{"formula": "SrNi2Al", "sg": "R-3m", "xc": "PBEsol", "ΔH_f [eV per atom]": -0.32}
{"formula": "Ti5Pb", "sg": "Cmmm", "xc": "LDA", "remark": "doubtful: it includes the strain energy of another functional's geometry", "ΔH_f [eV per atom]": -0.08}
{"formula": "GaPTe2", "sg": "R-3m", "xc": "PET-OMat-S (machine-learned potential)", "ΔH_f [eV per atom]": 0.03}
{"formula": "VW", "sg": "Pm-3m", "xc": "RPA@r2SCAN", "ΔH_f [eV per atom]": -0.03}